Q: What does DFT (LDA) give for a neutral S-on-Pt antisite (SPt) (site 1 of 5) in ordered PtSSe0.8Te0.2 (#156) (45-atom simulation cell)?
A: The electronic density of states near the Fermi level (within about 0.4 eV) is 0.265 states/eV per atom.